Crystal, Space group, System, Theory, Remark, E_surf [J/m²], expt.
tetragonal perovskite SrHfO3(100), -, 8.6 Å thick, GGA-PBE, doubtful: it includes the strain energy of another functional's geometry, 1.31, -
Si2CGe, P3m1, "(11-20) surface, 7.0 Å film", DFT-LDA, doubtful: it includes the strain energy of another functional's geometry, 0.73, -
rock-salt HfC(110), -, 11.5 Å thick, PET-OMat-S (machine-learned potential), -, 3.35, "HfC (phase not stated): mean surface energy = 2.13 J/m² (1723 K, multiphase equilibrium)"
HfTiO4(001), P2/c, 10.1 Å thick, GGA-PBEsol, -, 1.18, -
In2PSb, P3m1, "(11-20) surface, 8.7 Å film", r2SCAN meta-GGA, doubtful: it includes the strain energy of another functional's geometry, 0.38, -
AlNbO4(010), Pbcn, 16.9 Å thick, GGA-PBEsol, -, 1.19, -
CoCuAl(110), F-43m, 7.7 Å thick, r2SCAN meta-GGA, doubtful: it includes the strain energy of another functional's geometry, 0.34, -
VWMoSi6(100), Fmm2, 4.5 Å thick, GGA-PBE, -, 2.08, -
Bi2O2Te, I4/mmm, "(101) surface, 7.6 Å film", GGA-PBEsol, -, 0.50, -
scheelite-type ZrSiO4(001), -, 13.1 Å thick, GGA-PBEsol, -, 1.09, -
Mg2STe(010), Cm, 4.3 Å thick, PW91, doubtful: it includes the strain energy of another functional's geometry, 0.35, -
AlGaN2(11-20), P3m1, 4.8 Å thick, PET-MAD-S 1.6 (machine-learned potential), -, 2.24, -
WMoO4(010), Cmmm, 10.5 Å thick, GGA-PBE, -, 1.28, -
Pt2GeSi, P21/m, "(010) surface, 7.3 Å film", revPBE, doubtful: it includes the strain energy of another functional's geometry, 1.12, -
delta-WN(11-20), P-6m2, 5.7 Å thick, GGA-PBE, -, 1.67, -
scheelite-type PbWO4(001), -, 6.0 Å thick, PET-MAD-S 1.6 (machine-learned potential), -, 0.32, -
InAlO3(11-20), R3m, 4.9 Å thick, WC, doubtful: it includes the strain energy of another functional's geometry, 1.62, -
Pb3S2Se(11-20), P-3m1, 6.3 Å thick, rev-vdW-DF2, doubtful: it includes the strain energy of another functional's geometry, 0.69, -
γ-CuBr(110), -, 4.0 Å thick, PBEsol+D3(BJ), doubtful: it includes the strain energy of another functional's geometry, 0.35, -
rutile-type IrO2(001), -, 7.9 Å thick, GGA-PBEsol, -, 2.83, -
Au, Im-3m, "(111) surface, 8.4 Å film", WC, doubtful: it includes the strain energy of another functional's geometry, 1.19, "Au (fcc, Fm-3m): mean surface energy = 1.4 J/m²"
In(001), I-43d, 5.6 Å thick, GGA-PBEsol, -, 0.52, In (I4/mmm): mean surface energy = 0.6 J/m²
WGeSi(100), C2/m, 4.0 Å thick, GGA-PBEsol, -, 2.06, -
MnFeNi2, Pmmm, "(110) surface, 6.3 Å film", MEAM (force field), -, 1.74, -